Simulation summary

DD-PBE0 on HSE06 geometries run on monoclinic zirconium dioxide (P21/c), chromium-for-zirconium substitution, charge 0, spin 1, about C1 symmetry, nucleus: Zr with 7 O at 2.04 to 2.28 Å, 3.1 Å from the atom with the most spin (remark: hardly checked against measurements for such a metal; the isotropic part lacks core polarization) finished: ⁹¹Zr anisotropic hyperfine coupling constant b (A∥ = a + 2b) = -0.88 MHz
HSE06 run on HZO (Pc), lanthanum–silicon defect pair (La_Hf–Si_Hf), polar orthorhombic phase, Hf and Zr in alternate (001) planes, charge 0, spin 1/2, about C1 symmetry, nucleus: Zr with 7 O at 2.06 to 2.33 Å, 2.17 Å from the atom with the most spin (remark: a lower, rearranged state exists; the isotropic part lacks core polarization) finished: ⁹¹Zr anisotropic hyperfine coupling constant b (A∥ = a + 2b) = -2.82 MHz
r2SCAN on HSE06 geometries run on tetragonal zirconium silicate (I41/amd), aluminum–fluorine defect pair (Al_Si–F_O), charge -1, spin 1/2, about Cs symmetry, nucleus: Zr with 7 O at 2.16 to 2.34 Å and 1 F at 2.25 Å, with the most spin (remark: hardly checked against measurements for such a metal; the orbital term is left out, and may be large; the isotropic part lacks core polarization; in a test radical the isotropic part was over 25% off the all-electron value) finished: ⁹¹Zr anisotropic hyperfine coupling constant b (A∥ = a + 2b) = 22.4 MHz
PBEsol on HSE06 geometries run on α-aluminum oxide, yttrium–zirconium defect pair (Y_Al–Zr_Al), charge 0, spin 1/2, about C3 symmetry, nucleus: Zr with 6 O at 2.05 to 2.16 Å, part of the defect and with the most spin (remark: hardly checked against measurements for such a metal; the orbital term is left out, and may be large; the isotropic part lacks core polarization) finished: ⁹¹Zr anisotropic hyperfine coupling constant b (A∥ = a + 2b) = -18.1 MHz
HSE06 run on o-hafnia (Pca21), lanthanum–zirconium defect pair (La_Hf–Zr_Hf), charge 0, spin 1/2, about C1 symmetry, nucleus: Zr with 7 O at 1.98 to 2.31 Å, part of the defect, 3.69 Å from the atom with the most spin (remark: a lower, rearranged state exists; the electron may be partly the host's own; the isotropic part lacks core polarization) finished: ⁹¹Zr anisotropic hyperfine coupling constant b (A∥ = a + 2b) = -0.08 MHz
HSE06 run on cubic yttria (Ia-3), zirconium–hydrogen defect pair (Zr_Y–H_i), charge -1, spin 1/2, on the Y site with 6 O at a mean 2.28 Å, about C1 symmetry, nucleus: Zr with 6 O at 2.15 to 2.26 Å, part of the defect and with the most spin (remark: hardly checked against measurements for such a metal; the orbital term is left out, and may be large; the isotropic part lacks core polarization) finished: ⁹¹Zr anisotropic hyperfine coupling constant b (A∥ = a + 2b) = -9.94 MHz